crystal; symmetry; case; theory; remark; result
orthorhombic Nb4Ti4Ba6O19; Fmm2, #42; -; r2SCAN; -; total magnetic moment per atom 0.0 μB per atom
Ti2HgN; Cmcm; -; r2SCAN; -; total magnetic moment per atom 0.0 μB per atom
monoclinic Pd5B; P2_1/c, #14; -; RPBE; -; "adsorption energy of atomic hydrogen at the GGA-RPBE level -0.27 eV; ΔE_OH* (RPBE) -0.14 eV; ΔE_H* − ΔE_OH* from RPBE -0.13 eV"
CaPb2MgO6; R-3; neutral O vacancy, O-rich; r2SCAN; -; ΔE_f 2.3 eV
tetragonal GaZn2CuNi2; P4/mmm, #123; -; r2SCAN; -; bulk elastic modulus 157 GPa
FeTi4Sn3O16; C2/m; -; r²SCAN+U; -; formation energy per atom -2.5 eV per atom
Al6CON4; P21; -; HSEsol; -; total magnetic moment per atom 0.0 μB per atom
tetragonal MoWSi4; P4/mmm, #123; -; r2SCAN; -; calculated band-gap energy 0.0 eV
tetragonal Co2HfSi2(105) surface; I4/mmm, #139; spin-restricted; r2SCAN; -; E_surf 2.3 J m⁻²
rhombohedral DyNaSe2; R-3m, #166; -; r²SCAN+rVV10; -; V/N 25 Å³/atom
monoclinic SnMgCuNaS4(010) surface; Pc, #7; -; r2SCAN; -; ionization potential 4.6 eV
rhombohedral Ga2Ni15FeSb2; R-3m, #166; -; r2SCAN; -; formation energy per atom -0.2 eV per atom
Rb3GdHf2O4N2; C2/m; -; r2SCAN; the magnetic order is undecided; "largest local moment 6.86 μ_B; saturation magnetic polarisation J_s 0.42 T; energy of the lowest non-ferromagnetic order relative to the ferromagnetic state 0.0 meV per magnetic atom"
hexagonal Nb2S3; P6_322, #182; -; r2SCAN; -; total magnetic moment per atom 0.0 μB per atom
hexagonal Hf2SbAs; P6_3/mmc, #194; -; r2SCAN; -; calculated band-gap energy 0.0 eV
NaCaSbO4; Pbcn; -; DD-r²SCANH with spin-orbit coupling; -; lowest direct band-to-band transition energy minus band gap in DD-r2SCANH 0.00 eV
monoclinic NbSe2Br2; C2/m, #12; -; HSE06; -; "calculated smallest direct gap 1.84 eV; calculated E_g (with SOC) 1.80 eV"
rhombohedral Cr2B9P13; R3m, #160; -; HSE06; -; formation energy per atom -0.4 eV per atom
tetragonal Ba2Na2CsH7; I4/mmm, #139; -; HSEsol; -; V/N 18 Å³/atom
Cs4SnGeSi2; C2/c; -; r²SCAN+rVV10; -; V/N 39 Å³/atom
Ba4Sr3IClF12; P-6; -; r2SCAN; -; formation energy per atom -3.9 eV per atom
orthorhombic GaSiHS; Pnma, #62; -; HSE06; -; "N_v*K* for holes (HSE06) 1.3; hole mass m_h along the lowest-mass direction with the HSE06 hybrid functional 0.39 m0; maximum effective mass of holes over all directions with the HSE06 hybrid functional 1.28 m0; minimum same-k energy spacing between the topmost valence band and the next near the valence band maximum in HSE06 0.15 eV; assured HSE06 complexity factor for holes 1.3; assured m*_DOS,h (HSE06) 0.85 m0"
Zr5CTe3; C2/m; no spin; r2SCAN; -; formation energy per atom -0.8 eV per atom
Hf3Si2N6; R-3m; (0001) surface; r2SCAN; -; vacuum work function 4.3 eV
tetragonal AlMgCaPN4; I-4, #82; -; r2SCAN; -; "theoretical density 3.30 g cm⁻³; energy relative to competing phases 50 meV per atom; E_coh per atom 5.02 eV per atom"
L12 InMg3; Pm-3m, #221; -; r2SCAN; -; V/N 22 Å³/atom
rhombohedral Os3CoSi4; R3, #146; -; r2SCAN; the magnetic order is undecided; "largest local moment 1.04 μ_B; saturation magnetic polarisation J_s 0.11 T; magnitude of the spin polarization at the Fermi level 91 %; energy of the lowest non-ferromagnetic order relative to the ferromagnetic state 4 meV per magnetic atom"
weberite-type NbLa3O7; Pnma, #62; -; r2SCAN; -; "shear modulus μ 61 GPa; elastic modulus 154 GPa"
orthorhombic ZnCdMgTeO6; Pna2_1, #33; -; HSE06; -; calculated band-gap energy 3.2 eV
rhombohedral Bi4Y; R-3m, #166; -; r2SCAN; -; V/N 34 Å³/atom
monoclinic SrB2O3F2; P2_1, #4; -; HSE06; -; calculated band-gap energy 9.1 eV
orthorhombic Pt2B; Pnnm, #58; -; r2SCAN; -; "shear modulus μ 49 GPa; elastic modulus 137 GPa"